Calculated properties

When the Si_Ge–V_O complex in rutile germania (P42/mnm, #136) (charge +2, C2v symmetry) is calculated with r2SCAN, the smallest bond length r(Si–O) at the defect centre is 1.658 Å and the total spin moment m_spin is 0 μ_B.
When a surface Si atom (bonded to O and 2 C, and to O of the adsorbate; 1.3 Å below the adsorbate-free surface's top heavy atom) beside reacted O2 (turned into CH3O2 (with CH3 from the slab, on Si)) on amorphous SiO2 with 2.1 OSiMe3 and 2.1 OH per nm² (coverage 0.69 per nm²) is calculated with r²SCAN+rVV10 (remark: one small patch, and a learned potential made the glass; the surface is metastable, as it has a lower form; other products may be lower), the d(Si–O) is 1.64 Å, the distance from Si to its nearest bonded C neighbour is 1.84 Å, the Si-C bond length (max) is 1.85 Å and the surface–adsorbate Si–O bond length is 1.68 Å.